Task: estimate the harmonic transition-state theory on rev-vdW-DF2 result for the Cl-transfer step from adsorbed BCl2 to the Mo(321) surface, BCl2* → BCl* + Cl* (remark: this method missed its lab check on barriers; no saddle, as the path falls straight to the products; a reactant or product has no intact minimum).
Answer: 300 °C reverse rate constant per site at unit coverages, log10(k/s⁻¹) -3.6

Q: What does harmonic transition-state theory on RPBE//rev-vdW-DF2 give for the breakup of surface-bound SiF3I into surface-bound SiF2I and F fragments on (021)-oriented, Si-terminated C49 TiSi2 (crystal axes chosen so that a < c < b) (remark: a pose with a barely broken bond is lower; the path may rise further; only an estimate, as no saddle converged)?
A: The 300 °C reverse rate constant per site at unit coverages, log10(k/s⁻¹) is 5.8.

Q: What does harmonic transition-state theory on RPBE//rev-vdW-DF2 give for the formation of iPr-amd* and SiH3* from SiH3N(C(CH3)(NCH(CH3)2))(CH(CH3)2)* on the CoSi2(111) surface terminated by Si atoms (iPr-amd: N,N'-diisopropylacetamidinate)?
A: The 300 °C reverse rate constant per site at unit coverages, log10(k/s⁻¹) is 0.1 and the log10 γ at 300 °C, γ = reaction probability per gas-surface collision is -20.1.

Task: estimate the harmonic transition-state theory on optB88-vdW//rev-vdW-DF2 result for NH* dissociation into H* and N* on F-covered Rh(111) (13.9 F atoms nm⁻²) (1.01 nm² cell) (remark: the same calculation in rev-vdW-DF2 missed its lab check on clean surfaces' barriers; an adsorbed atom has sunk below the surface).
Answer: 300 °C reverse rate constant per site at unit coverages, log10(k/s⁻¹) 6.5

Task: estimate the harmonic transition-state theory on rev-vdW-DF2 result for the reaction Ru(dmbd)(CO)3* → Ru(dmbd)(CO)2* + CO* on Ru(0001) (dmbd: 2,3-dimethylbutadiene) (remark: this method missed its lab check on barriers).
Answer: 300 °C reverse rate constant per site at unit coverages, log10(k/s⁻¹) 6.1 and log10 γ at 300 °C, γ = reaction probability per gas-surface collision 0.0

Q: What does harmonic transition-state theory on r²SCAN+rVV10//rev-vdW-DF2 give for the dissociation of MoF6* into MoF5* and F* on the Si-terminated (112) surface of tetragonal MoSi2 precovered with 16.9 Si/nm² (1.24 nm² cell) (remark: the same calculation in rev-vdW-DF2 missed its lab check on clean surfaces' barriers; the surface itself rearranges; the layer rearranges into a lower form than its reference; an adsorbed state may be short-lived; a ligand has nearly left the adsorbed molecule; the layer has a lower arrangement that the search missed; counts from the reactant's rearranged layer; only an estimate, as no saddle converged; further bonds break past the saddle)?
A: The 300 °C reverse rate constant per site at unit coverages, log10(k/s⁻¹) is 8.4.

Task: estimate the harmonic transition-state theory on r²SCAN+rVV10//rev-vdW-DF2 result for the reaction O2* → 2 O* on Mo/N-terminated β-Mo2N(001) (remark: the same calculation in rev-vdW-DF2 missed its lab check on barriers; it probably has a faster way to split; no saddle, as the path falls straight to the products; a reactant or product has no intact minimum).
Answer: 300 °C reverse rate constant per site at unit coverages, log10(k/s⁻¹) -20.2